Formula & Space group & System & Functional & Remark & Result \\
\hline
Al5Co3Ni2 & - & (101) thin film, ~11 Å slab cut parallel to {510} of the cubic parent structure, with Si occupying the outermost Al sites & GGA-PBEsol & - & density of states within about 0.2 eV of the Fermi energy 0.578 states/eV per atom; electron spin polarization in an energy window around EF -6.79 %; highest spin magnetic moment among all atomic sites 1.239 μ_B \\
Ga2Al5N7 & C2/m & - & PET-MAD-S 1.6+D3(BJ) (machine-learned potential) & - & cell volume per atom 8.5 Å³/atom \\
monoclinic CaPb2SrTe4 & P2/m & neutral Pb_i defect, 32-site supercell, all Δμ = 0 relative to the elemental phases & PET-MAD-S 1.6 (machine-learned potential) & - & E_f 2.48 eV \\
monoclinic AlCa2F8 & C2/m & (100) slab, 8.8 Å slab & GGA-PBEsol & - & density of states within about 0.2 eV of the Fermi energy 0.937 states/eV per atom \\
tetragonal AuNb7 & P4/mmm & neutral Au_Nb defect (site 2 of 3), 32-atom host supercell, Au-rich regime & r²SCAN+rVV10 & - & E_f 0.32 eV \\
triclinic Bi2Br7Rb & P-1 & (010) slab, 9.1 Å slab & HISS & doubtful: it includes the strain energy of another functional's geometry & specific surface energy 0.03 J m⁻² \\
orthorhombic Al2Ca3Ir6Nb3Zn & F222 & - & PBEsol+SOC & - & cell volume per atom 18.9 Å³/atom \\
orthorhombic NbPtSi & Pnma & (110) slab, 8.2 Å slab & r²SCAN & - & mean distance to the closest neighbouring atom 2.461 Å; distance between the top and bottom atomic planes of the slab 7.420 Å; shortest interatomic distance 2.332 Å \\
YAlSi & I41md & - & HSE & - & theoretical band gap 0.00 eV \\
CoMo4Ta5 & - & (110) thin film, ~9 Å thick & GGA-PBEsol & - & density of states within about 0.2 eV of the Fermi energy 0.842 states/eV per atom \\
D019 Fe3Sn & P63/mmc & Mg_Fe defect, substituted fraction x = 1/18 & r²SCAN & - & density of states within about 0.4 eV of the Fermi energy 0.533 states/eV per atom; electron spin polarization in an energy window around EF -39.02 %; net spin magnetic moment per cell 45.19 μ_B; highest spin magnetic moment among all atomic sites 2.782 μ_B \\
monoclinic CdHg5Mg4Te10 & C2 & - & HSE & - & theoretical band gap 1.20 eV \\
tetragonal AgBa2 & I4/mmm & (100) slab, 12.2 Å slab & HSE & - & work function Φ 2.59 eV \\
tetragonal ordered Ge0.75Si0.25 & I-42d & neutral V_Si defect, 64-atom host supercell, Ge-rich regime & optB88-vdW & doubtful: it includes the strain energy of another functional's geometry & E_f 1.68 eV \\
rhombohedral PdRh2Sc4Zn & R-3m & Zr_Sc defect (next to 1 Pd, 4 Rh and 3 Zn), substituted fraction x = 1/16 & r²SCAN & - & ΔE_sub 0.40 eV \\
TaNbC & P3m1 & Sc substituting for Nb (site 4 of 5), 20% Sc & r²SCAN+SOC & - & density of states within about 0.4 eV of the Fermi energy 0.412 states/eV per atom \\
MnRhCoGe & F-43m & Pt substituting for Rh, 1 in 8 & GGA-PBEsol & - & ΔE_sub 0.43 eV \\
Sr3PbSb2O & I4mm & - & r²SCAN & doubtful & electron effective mass m* 0.50 m0 \\
orthorhombic CoGeNb & Pnma & (100) slab, 9.4 Å slab & LDA & - & density of states within about 0.2 eV of the Fermi energy 0.601 states/eV per atom \\
orthorhombic At3La & Cmcm & nanosheet, 1-layer slab & r²SCAN+D3(BJ) & - & energy of cleavage 0.24 J m⁻² \\
rhombohedral BiSc2Se & R-3m & In_Sc defect, substituted fraction x = 1/14 & r²SCAN & - & density of states within about 0.4 eV of the Fermi energy 0.462 states/eV per atom \\
orthorhombic ordered InP0.75Sb0.25 & Pmm2 & neutral V_Sb defect, 32-site supercell, all Δμ = 0 relative to the elemental phases & r²SCAN & - & E_f 2.04 eV \\
Ni6Co2CuIn6 & R-3 & - & SOGGA11 & - & density of states within about 0.4 eV of the Fermi energy 0.947 states/eV per atom; electron spin polarization in an energy window around EF -39.99 %; highest spin magnetic moment among all atomic sites 1.681 μ_B \\
monoclinic Cd4S2SeTe & Cm & - & WC & doubtful: it includes the strain energy of another functional's geometry & mixing energy relative to Cd4S3Se and Cd4Te3Se in the Cm structure 20.48 meV atom⁻¹ \\